## GaInPd₂Ca in P4/nmm
r2SCAN meta-GGA results
atomic volume: 20 Å3/atom